Calculated properties

Ga2SeS (R3m), +1% uniaxial strain along [1-100] by TASK => calculated smallest valence-to-conduction band gap at the same k-point 2.333 eV